Computed values

compound	symmetry	case	functional	remark	ΔE_sub [eV]
δ′-NbN	-	Nb-site Ti (Ti_Nb), 1 in every 18 substituted	OFR2	doubtful: it includes the strain energy of another functional's geometry	-1.00
Sc2InAlN4	Cmmm	Mg substituting for Al, 1 in 6	MACE-MPA-0 (machine-learned potential)	-	0.44
HfTaVSi6	P2	As substituting for Si (next to 1 Hf, 5 Si, 1 Ta and 3 V), 1 in 24	PBEsol	-	0.30
Hf2PdCu2	P4/mbm	Cd substituting for Pd, 1 in 6	PBEsol	-	0.88
TlSe-type InGaTe2	I4/mcm	Re substituting for Ga, 1 in 8	PBEsol	-	3.45
bixbyite In₂O₃	Ia3̄	In-site Lu (Lu_In) (site 1 of 2), 1 in every 16 substituted	r2SCAN+D3(BJ)	-	-4.72
Ta₅Mo₃	C2/m	Ta-site Ti (Ti_Ta) (site 3 of 3), 1 in every 15 substituted	BEEF-vdW	doubtful: it includes the strain energy of another functional's geometry	0.18
Hf2Ge	I4/mcm	Li substituting for Ge, 1 in 8	HSE06	-	3.24
CrCuAl	P4/nmm	Al-site Cd (Cd_Al), 1 in every 8 substituted	WC	doubtful: it includes the strain energy of another functional's geometry	1.45
Pd₃Ge₄	R3̄m	Pd-site Zn (Zn_Pd) (next to 7 Ge and 1 Pd), 1 in every 12 substituted	HSE06	-	1.43
Hf₅Si₃	P6₃/mcm	Si-site Be (Be_Si), 1 in every 12 substituted	r2SCAN+SOC	doubtful: it includes the strain energy of another functional's geometry	1.79
Ti₄AuZnC₂	P6̄m2	C-site N (N_C), 1 in every 8 substituted	PBEsol	-	-2.28
Al₇P₄As₃	R3	P-site Si (Si_P) (site 2 of 2), 1 in every 12 substituted	LDA	doubtful: it includes the strain energy of another functional's geometry	2.54
WMo3S4Te4	P-6m2	Bi substituting for S (next to 3 Mo), 1 in 16	rVV10	-	2.01
Y₅Ge₃	P6₃/mcm	Y-site Hf (Hf_Y) (8-fold site), 1 in every 20 substituted	PBEsol	-	0.60
beta-MoGe₂	I4/mmm	Mo-site Ta (Ta_Mo), 1 in every 9 substituted	PBEsol	-	0.01